At the HSE03 level, the (110) aluminum vanadate surface in Cmcm, no. 63 (9.1 Å slab) shows an electron affinity of 6.2 eV. At the r2SCAN level, the (001) In₂HfO₅ surface in Cmcm, no. 63 (10.7 Å slab) shows an electron affinity of 3.7 eV. At the r2SCAN level, the (010) surface of Ge2STe in P21/m (6.0 Å film) shows an electron affinity of 4.1 eV. At the HSE06 level, the (010) Nb₂VSe₄ surface in C2/m, no. 12 (3.4 Å slab) (remark: not the ground state; doubtful) shows an electron affinity of 4.1 eV. At the PBEsol level, a (001)-oriented film of lead sesquioxide (ca. 9 Å thick, outermost lead exchanged for tin) shows an electron affinity of 4.7 eV. According to rev-vdW-DF2, a two-dimensional crystal of NbS₂H in R3m, no. 160 (3 ML) (remark: doubtful) has an electron affinity of 4.6 eV. At the r2SCAN level, the (100) surface of CsRbH2Cl4 in I422 (3.6 Å film) shows an electron affinity of 1.2 eV. At the r2SCAN level, the (100) KNa₄I₅ surface in Immm, no. 71 (6.9 Å slab) shows an electron affinity of 2.0 eV. At the HISS level, the (110) Fr₂Ni₃S₄ surface in Fmmm, no. 69 (5.1 Å slab) shows an electron affinity of 2.8 eV. According to HSE06, the (11-20) Sr₂Au₂PAs surface in P-6m2, no. 187 (11.0 Å slab) has an electron affinity of 3.5 eV. At the HSEsol level, a two-dimensional crystal of AsP₅ (remark: doubtful) shows an electron affinity of 3.9 eV. According to r2SCAN, the (010) SrGaBi surface in Pnma, no. 62 (9.7 Å slab) has an electron affinity of 3.6 eV. According to N12-SX, the (11-20) surface of Rb2HfF6 in P-3m1 (9.1 Å film) has an electron affinity of 1.8 eV. At the r2SCAN level, the (11-20) Hf₂CSe surface in R3m, no. 160 (5.1 Å slab) shows an electron affinity of 3.7 eV. At the r2SCAN+rVV10 level, the (100) orthorhombic bismuth ferrite surface (8.3 Å slab) (remark: not the ground state) shows an electron affinity of 4.8 eV. At the HSE06 level, the (100) BaAgInP₂ surface in C2/m, no. 12 (12.9 Å slab) shows an electron affinity of 3.0 eV.